Calculated properties

According to LDA, Cu4ScP2 in P4_2/mnm has a density of states within about 0.4 eV of the Fermi level of 0.262 states/eV per atom.
According to optB88-vdW, AgMg2Ca3 in C2/m has a density of states within about 0.4 eV of the Fermi level of 0.742 states/eV per atom.